Q: What does MACE-MPA-0 (machine-learned potential) give for MgZnSe2 [R3m]?
A: The elastic stiffness coefficient c44 is 17.65 GPa, the Poisson's ratio (Hill) is 0.320, the longitudinal sound velocity vl (polycrystalline) is 4.413 km/s, the polycrystalline transverse sound velocity is 2.269 km/s and the Debye temperature derived from elastic moduli is 257.2 K.

Q: What does MACE-MPA-0 (machine-learned potential) give for Ga₇N₂P₄As [R3m]?
A: The elastic stiffness coefficient c44 is 36.24 GPa, the Poisson's ratio (Hill) is 0.300, the Vickers hardness (empirical model) is 5.719 GPa, the longitudinal sound velocity vl (polycrystalline) is 5.398 km/s, the polycrystalline transverse sound velocity is 2.883 km/s and the Debye temperature derived from elastic moduli is 361.8 K.

Q: What does PET-MAD-S 1.6 (machine-learned potential) give for BaCaAu₂Bi₂ [P3̄m1]?
A: The elastic stiffness coefficient c44 is 21.43 GPa, the Poisson's ratio (Hill) is 0.287, the longitudinal sound velocity vl (polycrystalline) is 2.915 km/s, the polycrystalline transverse sound velocity is 1.594 km/s and the Debye temperature derived from elastic moduli is 170.5 K.

Q: What does DFT (PBEsol) give for GaIn4As3Bi2 [R3m]?
A: The elastic stiffness coefficient c44 is 18.69 GPa, the Poisson's ratio (Hill) is 0.296, the longitudinal sound velocity vl (polycrystalline) is 3.482 km/s, the polycrystalline transverse sound velocity is 1.873 km/s and the Debye temperature derived from elastic moduli is 198.9 K.